DFT results

According to DFT-PBEsol, the band of the Si-O stretch of OH bonded to Si (the 2nd highest in wavenumber of 3 such; one mode per cell) at the reacting site after the step (O)2Hf(NEtMe)2* + H2O → (O)2Hf(NEtMe)(OH)* + HNEtMe (earlier: Hf(NEtMe)4 binds at O-H and loses NEtMe as HNEtMe, then the grafted group loses NEtMe as HNEtMe to another O-H) on amorphous SiO2 with a surface OH density of 4.1 nm⁻² (lateral cell size 1.5 nm²) (remark: one small patch, and a learned potential made the glass; the product may have lower forms) has a mean length of the bonds involved in the stretch of 1.602 Å.